Simulation summary

CaMnO2 in Pmmn, at 2 GPa
functional: r²SCAN
atomic volume: 12 Å^3/atom

CCrNNb in No. 123, +2.4% equibiaxial strain in (001)
functional: GGA-PBEsol
atomic volume: 10 Å^3/atom